Computed values

r²SCAN+rVV10 gives the band of the symmetric Ge-H stretch of GeH2 bonded to Ge (one mode per cell) at the reacting site after the step Ge2H6(g) → Ge2H5* + H* (at neighbouring atoms of two dimers in one row (bare Si and bare Si)) on clean (2 × 1) Si(001) surface (computational cell 2.4 nm² in area) (remark: not checked against measurements; this method's intensities are noisy on Si and Ge, and weak ones by twofold or more; the product may have lower forms) an out-of-plane IR intensity per cell of 22 km/mol.
rev-vdW-DF2 predicts that the band of the N-H stretch of weakly hydrogen-bonded NH2 bonded to Hf and Si (one mode per cell) at the reacting site after the step N-H* + Hf(NEtMe)4 → N-Hf(NEtMe)3* + HNEtMe on α-cristobalite SiO2(101) with 4.9 NH2 per nm² (1.6 nm² cell) (remark: not checked against measurements; one of several forms of this termination; the product may have lower forms) has an out-of-plane IR intensity per cell of 0.9 km/mol.
r²SCAN+rVV10 predicts that the band of the rock of CH3 bonded to N (the 2nd highest in wavenumber of 3 such; 6 modes per cell) at the reacting site after the step Hf(NEtMe)4 → Hf(NEtMe)3* + NEtMe* on Si₃N₄(0001) (β phase, clean surface) (computational cell 1.5 nm² in area) (remark: not checked against measurements; the product may have lower forms) has an out-of-plane IR intensity per cell of 4.2 km/mol.
DFT-PBEsol predicts that the band of the O-H stretch of hydrogen-bonded OH2 bonded to Ga (the 2nd highest in wavenumber of 5 such; one mode per cell) on GaN(0001) surface with 75% of the surface Ga sites terminated by OH and 25% by H₂O (computational cell 1.0 nm² in area) (remark: not checked against measurements; the slab has an unscreened polarization field) has an out-of-plane IR intensity per cell of 3.9 km/mol.
DFT-PBEsol gives the band of the skeletal bend at Hf bonded to F and six O (mixed with the W-O stretch of O bonded to three Hf and W; the highest in wavenumber of 4 such; one mode per cell) at the reacting site after the step O-H* + WF6 → O-WF5* + HF on hydroxylated m-HfO₂(1̄11) surface (OH coverage: 2.3 nm⁻² terminal, 2.3 nm⁻² bridging) (computational cell 1.3 nm² in area) (remark: not checked against measurements; the product may have lower forms) an out-of-plane IR intensity per cell of 130 km/mol.
DFT-PBEsol predicts that the band of the O-H stretch of OH bonded to two Al (the higher in wavenumber of 2 such; 2 modes per cell) at the reacting site before the step O-H* + Hf(OMe)4 → O-Hf(OMe)3* + MeOH on hydroxylated α-Al2O3(0001), with 15.3 bridging OH per nm² (1.4 nm² cell) (remark: not checked against measurements; rough, from few k-points) has an infrared intensity per cell, sum of the two in-plane polarizations of 9.2 km/mol.
r²SCAN+rVV10 predicts that the band of the Si-H stretch of SiH bonded to three C (one mode per cell) at the reacting site before the step SiH2(g) + H* → SiH3* (at a surface Si atom at a step's edge; with very narrow terraces) on H-covered 4H-SiC(000-1) with bilayer steps (2.6 nm² cell) (remark: not checked against measurements) has an out-of-plane IR intensity per cell of 6.5 km/mol.
DFT-PBEsol predicts that the band of the rock of CH3 bonded to Si (mixed with the antisymmetric Si-C stretch of CH3 bonded to Si; the 3rd highest in wavenumber of 3 such; 2 modes per cell) at the reacting site after the step N-H* + SiMe3(NMe2) → N-SiMe3* + HNMe2 on AlN(101̄0) slab with a single H adsorbed on every top-layer N and a single NH₂ on every top-layer Al (computational cell 0.9 nm² in area) (remark: not checked against measurements; the product may have lower forms; rough, from few k-points) has an infrared intensity per cell, sum of the two in-plane polarizations of 37 km/mol.